Calculated properties

compound	symmetry	method	cell volume per atom [A^3/atom]
TaHf2S4Se2	Cm	r²SCAN+rVV10	22
RhZn8	I4/mmm	DFT (PBEsol)	14
Hg2ZnCdS4	No. 8	PET-OMat-S (machine-learned potential)	25
MgHg2Se3	No. 8	PET-MAD-S 1.6 (machine-learned potential)	29